Computed values

transition-state theory on ωB97M-V//r2SCAN+rVV10 predicts that the ligand transfer O* + SO2Cl2 → O-SO2Cl* + Cl*, which hands Cl to a top Al atom (originally bonded to 3 O) on bare a-Al₂O₃ slab (surface unit cell of 1.11 nm²) (remark: not checked against measurements; a higher saddle may lie on the way; one patch of a glass that a learned potential made) has a log10 r (r in s⁻¹ per free site) from the gas phase at 1 Torr, 150 °C of 1.5, a log10 r (r in s⁻¹ per free site) from the gas phase at 1 Torr, 250 °C of 1.3, a log10 r (r in s⁻¹ per free site) from the gas phase at 1 Torr, 350 °C of 1.3, a log10 of the kinetic constant in s⁻¹ for the adsorbed molecule passing over the barrier at 150 °C of 4.2, a log10 of the kinetic constant in s⁻¹ for the adsorbed molecule passing over the barrier at 250 °C of 6.1 and a log10 of the kinetic constant in s⁻¹ for the adsorbed molecule passing over the barrier at 350 °C of 7.3. rev-vdW-DF2 predicts that atomic Si on the Al/Co-terminated CoAl(110) surface (1.5 Si atoms/nm², most stable site) (remark: this method missed its lab check on pure metals; metastable, as a structure with a displaced host atom lies lower) has an adsorption energy (Si taken from solid Si, negative if exothermic) of -0.47 eV. transition-state theory on RPBE//r2SCAN+rVV10 predicts that the reaction P(SiH3)3(g) + Cl* → P(SiH3)2* + SiH3Cl(g) (exchange with a surface group; the two bonds swap partners) at a surface Si atom on Cl-covered Si(111) (1.15 nm² cell) (remark: not checked against measurements) has a log10 of the barrier-crossing rate in s⁻¹ per vacant site from the gas phase at 400 °C and 1 Torr of -36.5, a log10 of the barrier-crossing rate in s⁻¹ per vacant site from the gas phase at 600 °C and 1 Torr of -28.6, a log10 of the barrier-crossing rate in s⁻¹ per vacant site from the gas phase at 800 °C and 1 Torr of -23.6 and a log10 of the barrier-crossing rate in s⁻¹ per vacant site from the gas phase at 1000 °C and 1 Torr of -20.1. LAK on r2SCAN geometries predicts that an O atom (bonded to 3 Ga; 2.94 Å from the defect) at an O vacancy (charge 0; the missing O was bonded to 3 Ga; nearest metals Ga at 1.5 Å, Ga at 1.7 Å, Ga at 2.2 Å, Ga at 3.3 Å and Ga at 3.5 Å) in Ga₂O₃ with an amorphous structure (remark: such values missed their lab check; a learned potential made the glass) has an oxygen-17 quadrupolar coupling C_Q of 4.80 MHz. r2SCAN+rVV10 predicts that the reaction N-H* + MoO2Cl2 → N-MoO2Cl* + HCl on AlN(0001) with 3/4 ML NH₂ and 1/4 ML NH₃ on the top-layer Al atoms (1.00 nm² surface unit cell) (remark: this method missed its lab check on barriers; a higher saddle may lie on the way; a lower path may exist; other bonds change too; the polar slab has an unscreened field; the saddle may be that of another motion) has a ΔE‡ relative to the separated reactants of -0.16 eV. PBE0-D3(BJ) predicts that gaseous Mo(CO)5(CNMe) (CNMe: methyl isocyanide) has a smallest Mo-C interatomic distance, central atom to ligand of 2.025 angstrom, a longest molybdenum-carbon distance from centre to ligand of 2.111 angstrom, an intrinsic atomic orbital partial charge on the central molybdenum of 0.23 e and a Q_Bader of the central Mo of 1.34 e. DD-RSH-CAM predicts that Ce_Zr in monoclinic zirconium(IV) oxide (remark: less sure for a partly filled d or f shell; a charge may not be stable; not checked against measurements) has an ε(2-/1-) − E_v of 6.21 eV and an E_c − ε(2-/1-) of 0.08 eV. r2SCAN+rVV10 gives a free-standing Hf₀.₅Zr₀.₅O₂ slab (parent phase: polar orthorhombic Pca21, orientation: (101), cation layers: 8) (polar axis c, Hf and Zr in alternate planes, at +3% biaxial strain, with 1 × (OH⁻ added on the positive face and H⁺ added on the negative face) per 39 Å² cell) (remark: not checked against measurements; sensitive to the arrangement of H; the k-mesh can miss a band edge) an E_vac − E_CBM(bulk) at the positive polar face of 3.05 eV and an electron affinity E_vac − E_C (bulk E_C, surface with negative bound polarization charge) of 1.38 eV. PBEsol + Kubo-Greenwood gives W randomly substituted for Si in tungsten silicide (WSi₂) in I4/mmm, tetragonal (c = 12.2/100 per lattice site, or 18% relative to Si sites only, static ions, directional average) (remark: not checked against measurements; the true value may be far higher, owing to localization; the host has few or slow carriers, so it may be off severalfold; spin-orbit coupling, which is left out, would probably raise it; a cell changed shape, which a film might not allow) a residual resistivity ρ_0 of 292 micro-ohm cm and a residual electrical resistivity normalized by defect concentration of 24 μΩ cm per % of sites. ωB97X-D3(BJ) gives the gas-phase oxidative addition MoCp(CO)(NO) + HCl → MoHCpCl(CO)(NO) a Hirshfeld charge on Mo in the product of 0.44 e. rev-vdW-DF2 gives Ir(Me-amd)(CO)2 adsorbed on Al/Ir-terminated IrAl(110) (Me-amd: N,N'-dimethylacetamidinate) a closest Ir(ads)–Al(surf) contact of 2.41 angstrom, a shortest Ir-Ir bond length at the adsorbate/surface interface of 2.66 angstrom, a closest N(ads)–Ir(surf) contact of 2.15 angstrom, a closest N(ads)–Al(surf) contact of 2.04 angstrom, a closest C(ads)–Ir(surf) contact of 2.00 angstrom and a maximum C–N bond distance in the adsorbate of 1.48 angstrom. r2SCAN meta-GGA gives an O atom (bonded to 2 Ga and 1 Zn; to 1 In, 1 Ga and 1 Zn without the defect; 3.59 Å from the defect) at an O vacancy (charge 0; the missing O was bonded to 1 In and 2 Ga; nearest metals Ga at 1.9 Å, In at 2.2 Å, Ga at 3.0 Å, In at 3.0 Å and Zn at 3.5 Å) in InGaZnO₄ with an amorphous structure (remark: not checked against measurements; a learned potential made the glass; includes a lasting rearrangement of the glass; with the core hole its sign may differ) an initial-state O 1s core-level binding energy shift relative to the O average in the defect-free film of 0.16 eV and an O 1s binding energy shift in the initial-state approximation, relative to the same atom without the defect of 0.31 eV.